Al(EtCp) adsorbed on Al/Ru-terminated RuAl(110)
functional: detailed balance with unit sticking on optB88-vdW//rev-vdW-DF2
remark: the same calculation in rev-vdW-DF2 missed its lab check on binding energies
log10 of the thermal desorption rate constant k_des in s⁻¹ at 200 °C: -15.4
log10 of the thermal desorption rate constant k_des in s⁻¹ at 300 °C: -9.6
log10 of the thermal desorption rate constant k_des in s⁻¹ at 400 °C: -5.5

Rh(acac)(cod) adsorbed on Rh(211), acac: acetylacetonate, cod: 1,5-cyclooctadiene
functional: detailed balance with unit sticking on optB88-vdW//rev-vdW-DF2
remark: the same calculation in rev-vdW-DF2 missed its lab check on binding energies
log10 of the thermal desorption rate constant k_des in s⁻¹ at 200 °C: -18.3
log10 of the thermal desorption rate constant k_des in s⁻¹ at 300 °C: -11.8
log10 of the thermal desorption rate constant k_des in s⁻¹ at 400 °C: -7.2

CH₂NCCH on η2-CuAl(001) with mixed Al/Cu termination (cell axes ordered b < c < a)
functional: detailed balance with unit sticking on r2SCAN+rVV10//rev-vdW-DF2
remark: the same calculation in rev-vdW-DF2 missed its lab check on binding energies
log10 of the thermal desorption rate constant k_des in s⁻¹ at 200 °C: -19.7
log10 of the thermal desorption rate constant k_des in s⁻¹ at 300 °C: -13.0
log10 of the thermal desorption rate constant k_des in s⁻¹ at 400 °C: -8.3

CH₃NCH₂ on the Al-terminated (110) surface of D0₂₃ ZrAl₃
functional: detailed balance with unit sticking on rev-vdW-DF2
remark: this method missed its lab check on binding energies
log10 of the thermal desorption rate constant k_des in s⁻¹ at 200 °C: 1.7
log10 of the thermal desorption rate constant k_des in s⁻¹ at 300 °C: 4.6
log10 of the thermal desorption rate constant k_des in s⁻¹ at 400 °C: 6.5

Al(C₂H₅)₂Cl adsorbed on the Al/Ir-terminated IrAl(110) surface
functional: detailed balance with unit sticking on optB88-vdW//rev-vdW-DF2
remark: the same calculation in rev-vdW-DF2 missed its lab check on binding energies
log10 of the thermal desorption rate constant k_des in s⁻¹ at 200 °C: -2.7
log10 of the thermal desorption rate constant k_des in s⁻¹ at 300 °C: 1.0

SiF₃CH₃/Pt(111) adsorption system
functional: detailed balance with unit sticking on r2SCAN+rVV10//rev-vdW-DF2
remark: the same calculation in rev-vdW-DF2 missed its lab check on binding energies
log10 of the thermal desorption rate constant k_des in s⁻¹ at 200 °C: 11.3
log10 of the thermal desorption rate constant k_des in s⁻¹ at 300 °C: 11.9
log10 of the thermal desorption rate constant k_des in s⁻¹ at 400 °C: 12.3

SiHF₃ on ZrSi₂(021) (axes c < a < b), Si termination
functional: detailed balance with unit sticking on rev-vdW-DF2
remark: this method missed its lab check on binding energies
log10 of the thermal desorption rate constant k_des in s⁻¹ at 200 °C: 13.4
log10 of the thermal desorption rate constant k_des in s⁻¹ at 300 °C: 13.6
log10 of the thermal desorption rate constant k_des in s⁻¹ at 400 °C: 13.7

SiF₄/Ir(100) adsorption system
functional: detailed balance with unit sticking on rev-vdW-DF2
remark: this method missed its lab check on binding energies
log10 of the thermal desorption rate constant k_des in s⁻¹ at 200 °C: 13.1
log10 of the thermal desorption rate constant k_des in s⁻¹ at 300 °C: 13.3
log10 of the thermal desorption rate constant k_des in s⁻¹ at 400 °C: 13.4

SiH₃OCH(CH₃)₂ adsorbed on the Si/Ti-terminated Ti₅Si₃(0001) surface
functional: detailed balance with unit sticking on RPBE//rev-vdW-DF2
remark: the same calculation in rev-vdW-DF2 missed its lab check on binding energies; the program warned about an electronic state
log10 of the thermal desorption rate constant k_des in s⁻¹ at 200 °C: 0.9
log10 of the thermal desorption rate constant k_des in s⁻¹ at 300 °C: 4.0
log10 of the thermal desorption rate constant k_des in s⁻¹ at 400 °C: 6.2

Al(C2H5)2(acac) adsorbed on Al/Cu-terminated θ-CuAl2(101), acac: acetylacetonate
functional: detailed balance with unit sticking on rev-vdW-DF2
remark: this method missed its lab check on binding energies
log10 of the thermal desorption rate constant k_des in s⁻¹ at 200 °C: 7.5
log10 of the thermal desorption rate constant k_des in s⁻¹ at 300 °C: 9.7
log10 of the thermal desorption rate constant k_des in s⁻¹ at 400 °C: 11.3

SiH3OC(CH3)(CHC(CH3)(O)) adsorbed on Ni/Si-terminated NiSi(010) (axes b < a < c)
functional: detailed balance with unit sticking on optB88-vdW//rev-vdW-DF2
remark: the same calculation in rev-vdW-DF2 missed its lab check on binding energies; a lower, chelated state may have been missed
log10 of the thermal desorption rate constant k_des in s⁻¹ at 200 °C: -10.0
log10 of the thermal desorption rate constant k_des in s⁻¹ at 300 °C: -4.5
log10 of the thermal desorption rate constant k_des in s⁻¹ at 400 °C: -0.6

CH₃NCH₂ adsorbed on the (101̄1) facet of Ni₂Al₃ with Al as the terminating layer
functional: detailed balance with unit sticking on rev-vdW-DF2
remark: this method missed its lab check on binding energies
log10 of the thermal desorption rate constant k_des in s⁻¹ at 200 °C: -8.2
log10 of the thermal desorption rate constant k_des in s⁻¹ at 300 °C: -3.7
log10 of the thermal desorption rate constant k_des in s⁻¹ at 400 °C: -0.5

CH₃N(CH₃)CH₂CHNCH₃ adsorbed on the (100) facet of NiAl with Al as the terminating layer
functional: detailed balance with unit sticking on r2SCAN+rVV10//rev-vdW-DF2
remark: the same calculation in rev-vdW-DF2 missed its lab check on binding energies
log10 of the thermal desorption rate constant k_des in s⁻¹ at 200 °C: -18.5
log10 of the thermal desorption rate constant k_des in s⁻¹ at 300 °C: -11.7
log10 of the thermal desorption rate constant k_des in s⁻¹ at 400 °C: -7.0

MoBr₄ adsorbed on the (110) facet of Mo₅Si₃ with Si as the terminating layer
functional: detailed balance with unit sticking on optB88-vdW//rev-vdW-DF2
remark: the same calculation in rev-vdW-DF2 missed its lab check on binding energies; some starts fell apart, so it may be short-lived
log10 of the thermal desorption rate constant k_des in s⁻¹ at 200 °C: -14.2
log10 of the thermal desorption rate constant k_des in s⁻¹ at 300 °C: -8.6
log10 of the thermal desorption rate constant k_des in s⁻¹ at 400 °C: -4.7

CH2CHCHCH2 adsorbed on Hf/N-terminated HfN(100)
functional: detailed balance with unit sticking on rev-vdW-DF2
remark: this method missed its lab check on binding energies
log10 of the thermal desorption rate constant k_des in s⁻¹ at 200 °C: -7.3
log10 of the thermal desorption rate constant k_des in s⁻¹ at 300 °C: -2.9
log10 of the thermal desorption rate constant k_des in s⁻¹ at 400 °C: 0.1

surface-bound MoBr₃ on (101̄1)-oriented hexagonal MoSi₂ with silicon termination
functional: detailed balance with unit sticking on rev-vdW-DF2
remark: this method missed its lab check on binding energies; the surface itself rearranges; some starts fell apart, so it may be short-lived
log10 of the thermal desorption rate constant k_des in s⁻¹ at 200 °C: -23.7
log10 of the thermal desorption rate constant k_des in s⁻¹ at 300 °C: -16.3
log10 of the thermal desorption rate constant k_des in s⁻¹ at 400 °C: -11.2

CH₃CHNCH₃ adsorbed on the Co/Si-terminated CoSi₂(110) surface
functional: detailed balance with unit sticking on RPBE//rev-vdW-DF2
remark: the same calculation in rev-vdW-DF2 missed its lab check on binding energies
log10 of the thermal desorption rate constant k_des in s⁻¹ at 200 °C: 12.3
log10 of the thermal desorption rate constant k_des in s⁻¹ at 300 °C: 13.2
log10 of the thermal desorption rate constant k_des in s⁻¹ at 400 °C: 13.9